First-principles data

orthorhombic LaHf2F11 (No. 72), temp. 300 K by r2SCAN => lattice thermal conductivity (kL) 1.1 W/mK, lattice contribution to thermal conductivity in the isotopically pure limit 1.1 W/mK, lattice thermal conductivity at a crystallite size of 100 nm 1.0 W/mK, thermal diffusivity α (lattice only) 0.48 mm²/s, CV 2.27 MJ/(m³ K), anharmonic linewidth/frequency (heat-capacity-weighted, %) 7.1
α-trizinc bis(orthophosphate) (No. 15), temp. 300 K by r2SCAN => lattice thermal conductivity (kL) 2.3 W/mK, lattice contribution to thermal conductivity in the isotopically pure limit 2.3 W/mK, lattice thermal conductivity at a crystallite size of 100 nm 1.8 W/mK, thermal diffusivity α (lattice only) 1.0 mm²/s, CV 2.18 MJ/(m³ K), anharmonic linewidth/frequency (heat-capacity-weighted, %) 2.9
orthorhombic Al5Sb3Te3 (No. 25), temp. 300 K by r2SCAN+rVV10 => κL along a 13 W/mK, κL,b 5.2 W/mK, lattice thermal conductivity along [001] 6.7 W/mK
YRhTe (F-43m), at 600 K by r2SCAN => lattice thermal conductivity (kL) 3.3 W/mK, lattice contribution to thermal conductivity in the isotopically pure limit 3.3 W/mK, lattice thermal conductivity at a crystallite size of 100 nm 2.6 W/mK, thermal diffusivity α (lattice only) 1.8 mm²/s, CV 1.79 MJ/(m³ K), anharmonic linewidth/frequency (heat-capacity-weighted, %) 1.8
wurtzite cadmium(II) oxide (No. 186), temp. 300 K by r2SCAN => κL along a 12 W/mK, κL,b 12 W/mK, lattice thermal conductivity along [001] 19 W/mK
monoclinic Sr2Bi2O2Te3 (No. 12), temp. 600 K by r2SCAN+rVV10 => κL along a 0.48 W/mK, κL,b 1.2 W/mK, lattice thermal conductivity along [001] 0.56 W/mK
orthorhombic Sr2CaTe3 (No. 71), temp. 300 K by r2SCAN+rVV10 => lattice thermal conductivity (kL) 7.0 W/mK, lattice contribution to thermal conductivity in the isotopically pure limit 7.2 W/mK, lattice thermal conductivity at a crystallite size of 100 nm 4.5 W/mK, thermal diffusivity α (lattice only) 6.1 mm²/s, CV 1.14 MJ/(m³ K), anharmonic linewidth/frequency (heat-capacity-weighted, %) 1.1
rhombohedral sodium niobium oxide (No. 161), temp. 600 K by r2SCAN => lattice thermal conductivity (kL) 2.3 W/mK, lattice contribution to thermal conductivity in the isotopically pure limit 2.3 W/mK, lattice thermal conductivity at a crystallite size of 100 nm 2.2 W/mK, thermal diffusivity α (lattice only) 0.71 mm²/s, CV 3.23 MJ/(m³ K), anharmonic linewidth/frequency (heat-capacity-weighted, %) 7.7
hexagonal SrSnSi3O9 (No. 188), temp. 300 K by r2SCAN => κL along a 3.2 W/mK, κL,b 3.2 W/mK, lattice thermal conductivity along [001] 4.9 W/mK
o-hafnium dioxide (No. 29), temp. 600 K by r2SCAN => lattice thermal conductivity (kL) 5.5 W/mK, lattice contribution to thermal conductivity in the isotopically pure limit 5.5 W/mK, lattice thermal conductivity at a crystallite size of 100 nm 4.2 W/mK, thermal diffusivity α (lattice only) 1.6 mm²/s, CV 3.44 MJ/(m³ K), anharmonic linewidth/frequency (heat-capacity-weighted, %) 3.7
monoclinic BaCaVO(PO4)2 (No. 14), temp. 600 K by r2SCAN+U => κL along a 0.99 W/mK, κL,b 1.0 W/mK, lattice thermal conductivity along [001] 1.1 W/mK
monoclinic Sr5As2P6 (No. 12), temp. 600 K by r2SCAN+rVV10 => κL along a 1.5 W/mK, κL,b 1.6 W/mK, lattice thermal conductivity along [001] 1.6 W/mK
tetragonal Zr3Ni4Bi2Sb2 (No. 121), temp. 300 K by r2SCAN => lattice thermal conductivity (kL) 6.2 W/mK, lattice contribution to thermal conductivity in the isotopically pure limit 6.3 W/mK, lattice thermal conductivity at a crystallite size of 100 nm 3.4 W/mK, thermal diffusivity α (lattice only) 3.3 mm²/s, CV 1.88 MJ/(m³ K), anharmonic linewidth/frequency (heat-capacity-weighted, %) 0.72
rhombohedral calcium nitride bromide (No. 166), temp. 600 K by r2SCAN => lattice thermal conductivity (kL) 2.6 W/mK, lattice contribution to thermal conductivity in the isotopically pure limit 2.6 W/mK, lattice thermal conductivity at a crystallite size of 100 nm 2.2 W/mK, thermal diffusivity α (lattice only) 1.3 mm²/s, CV 1.98 MJ/(m³ K), anharmonic linewidth/frequency (heat-capacity-weighted, %) 5.8
Zn2V3O8 (C2/m), at 300 K by r2SCAN+U => κL along a 4.1 W/mK, κL,b 4.4 W/mK, lattice thermal conductivity along [001] 6.3 W/mK
alpha-sodium molybdate, temp. 600 K by r2SCAN => lattice thermal conductivity (kL) 1.6 W/mK, lattice contribution to thermal conductivity in the isotopically pure limit 1.6 W/mK, lattice thermal conductivity at a crystallite size of 100 nm 1.5 W/mK, thermal diffusivity α (lattice only) 0.55 mm²/s, CV 2.87 MJ/(m³ K), anharmonic linewidth/frequency (heat-capacity-weighted, %) 6.7